DFT results

Within HSE06 hybrid DFT, mobile holes (h⁺) in SmCuSn (P63mc, no. 186) is found to have a Seebeck coefficient at 600 K (doping 1e+18 per cm³) of -22 μV/K, a Seebeck coefficient at 600 K (doping 1e+19 per cm³) of -22 μV/K, a Seebeck coefficient at 600 K (doping 1e+20 per cm³) of -20 μV/K and a Seebeck coefficient at 600 K (doping 1e+21 per cm³) of 8 μV/K.
S (P3221) was studied in r2SCAN+rVV10 and r2SCAN, where its largest shear thickness coupling k2 equals 0.0 %, its largest clamped film e31f equals 0.01 C/m² and its largest harvesting figure equals 0 GPa.
Within r2SCAN+rVV10, Sc(HCO2)3 (R-3c) is found to have a rms displacement at 298 K (Sc, c) of 0.088 Å, a rms displacement at 298 K (Sc, perpendicular to c) of 0.140 Å, a rms displacement at 298 K (H, c) of 0.188 Å, a rms displacement at 298 K (H, perpendicular to c) of 0.222 Å, a rms displacement at 298 K (C, c) of 0.118 Å and a rms displacement at 298 K (C, perpendicular to c) of 0.143 Å.
ThAu2Al2 (P4/nmm, no. 129) was studied in PBEsol+SOC, where its resistivity at 300 K (a) equals 22 μΩ cm and its resistivity at 300 K (c) equals 56 μΩ cm.
Conduction-band electrons in In3SbS6 (P21/m, no. 11) was studied in HSE06+SOC, where its Seebeck coefficient at 600 K (doping 1e+18 per cm³) equals -622 μV/K, its Seebeck coefficient at 600 K (doping 1e+19 per cm³) equals -424 μV/K, its Seebeck coefficient at 600 K (doping 1e+20 per cm³) equals -231 μV/K and its Seebeck coefficient at 600 K (doping 1e+21 per cm³) equals -86 μV/K.
Within r2SCAN+rVV10, Cd3TeSe2 (Fdd2, no. 43) is found to have a vibrational free energy (50 K) of 20 meV/atom, a vibrational free energy (100 K) of 12 meV/atom, a vibrational free energy (200 K) of -18 meV/atom, a vibrational free energy (298 K) of -58 meV/atom, a vibrational free energy (600 K) of -228 meV/atom and a vibrational free energy (1000 K) of -513 meV/atom.
PtAsS4 (C2/m, no. 12) (temperature: 300 K) was studied in r2SCAN+rVV10, where its median free path (heat carriers) equals 28 nm, its median speed (heat carriers) equals 2.8 km/s and its median lifetime (heat carriers) equals 9.1 ps.
Sr3Ge2P4 (P21/c, no. 14) (temperature: 600 K) was studied in r2SCAN+rVV10, where its lattice thermal conductivity equals 2.3 W/(m K), its isotopically pure lattice thermal conductivity equals 2.3 W/(m K), its lattice thermal conductivity in 100 nm grains equals 1.7 W/(m K), its lattice thermal diffusivity equals 1.4 mm²/s, its isochoric heat capacity equals 1.61 MJ/(m³ K) and its heat capacity weighted anharmonic linewidth percent of frequency equals 2.7.